Calculated properties

In1 Mg2 Pt2 Zn1 in P-4m2, No. 115; PBEsol; single-crystal elastic constant C33: 116.2 GPa; single-crystal elastic constant C44: 11.13 GPa; ν_H: 0.418; longitudinal sound velocity v_l (polycrystalline): 3.589 km/s; v_t (polycrystal): 1.349 km/s; Debye temperature from elastic wave velocities: 169.0 K
Au1 Ir2 Zr1 in P4/mmm, No. 123; r2SCAN (remark: doubtful); single-crystal elastic constant C33: 368.8 GPa; ν_H: 0.294; longitudinal sound velocity v_l (polycrystalline): 4.844 km/s
Ca2SiO4 in I4/mmm, at 16 GPa; WC; single-crystal elastic constant C33: 445.4 GPa; single-crystal elastic constant C44: 112.8 GPa; ν_H: 0.264; longitudinal sound velocity v_l (polycrystalline): 10.01 km/s; v_t (polycrystal): 5.667 km/s; Debye temperature from elastic wave velocities: 876.3 K
Mg4 Sr3 Y1 in P4/mmm, No. 123; r2SCAN; single-crystal elastic constant C33: 34.03 GPa; single-crystal elastic constant C44: 24.00 GPa; ν_H: 0.242; longitudinal sound velocity v_l (polycrystalline): 4.066 km/s; v_t (polycrystal): 2.372 km/s; Debye temperature from elastic wave velocities: 241.0 K